Calculated properties

Formula & Space group & System & Theory & Remark & Formation energy [eV] \\
\hline
Ba₈Sb₄OH₂ & I4/mmm, no. 139 & neutral point defect V_H, 30-atom cell, from the pure elements & PBEsol & - & 1.0 \\
Sr₂Pt₄Si₃ & C2, no. 5 & neutral point defect Heᵢ, 36-atom cell, from the pure elements & r2SCAN+SOC & doubtful: it includes the strain energy of another functional's geometry & 1.2 \\
MnGa₂SbO₈ & Cmmm, no. 65 & neutral point defect V_O (next to 2 Ga and 1 Sb), 24-atom cell, from the pure elements & HSE06 & doubtful: it includes the strain energy of another functional's geometry & -0.8 \\
CaMgSn₆ & P4/mmm, no. 123 & neutral point defect Ca_Mg, 32-atom cell, from the pure elements & r2SCAN+SOC & doubtful: it includes the strain energy of another functional's geometry & -1.9 \\
TaMo₃Se₇Te & P3m1, no. 156 & neutral point defect Se_Mo (site 2 of 3), 36-atom cell, from the pure elements & LDA & doubtful: it includes the strain energy of another functional's geometry & 4.3 \\
NbRhCoGa & I4̄m2, no. 119 & neutral point defect Co_Nb, 32-atom cell, from the pure elements & HSE06 & doubtful: it includes the strain energy of another functional's geometry & 2.5 \\
Hf₈CN₇ & P2/m, no. 10 & neutral point defect V_N (site 4 of 5), 32-atom cell, from the pure elements & r2SCAN & doubtful & 3.6 \\
MnFeCo₂Ni₄ & P4mm, no. 99 & neutral point defect Fe_Mn, 32-atom cell, from the pure elements & PBEsol & - & -0.2 \\
TlFeF₆ & R3̄, no. 148 & neutral point defect Liᵢ, 32-atom cell, from the pure elements & vdW-DF-cx & doubtful: it includes the strain energy of another functional's geometry & -4.0 \\
Zr₅N₅O₂ & C2/m, no. 12 & neutral point defect V_Zr (next to 4 N and 2 O), 36-atom cell, from the pure elements & SevenNet-0 (machine-learned potential) & - & 4.9 \\
ScPdAg & Cmcm & neutral Ag-on-Pd antisite, 36-atom cell, from the pure elements & PBEsol & - & 1.1 \\
ordered Zr₀.₂₅Ti₁.₇₅C & Pm, no. 6 & neutral point defect V_Ti (site 5 of 5), 36-atom cell, from the pure elements & PET-MAD-S 1.6 (machine-learned potential) & - & 4.7 \\
CdSn₄Te₅ & I4/mmm, no. 139 & neutral point defect Cd_Te (next to 4 Cd and 2 Sn), 50-atom cell, from the pure elements & r2SCAN & - & 1.9 \\
GaAl₅As₄Sb₂ & P2, no. 3 & neutral point defect Gaᵢ, 24-atom cell, from the pure elements & r2SCAN & - & 2.7 \\
NaLa₂FeO₆ & R3̄, no. 148 & neutral point defect Hᵢ, 30-atom cell, from the pure elements & PBEsol & - & -0.5 \\
PbZrO₃ & Imma, no. 74 & neutral point defect V_O (site 1 of 2), 30-atom cell, from the pure elements & SOGGA & doubtful: it includes the strain energy of another functional's geometry & 5.1 \\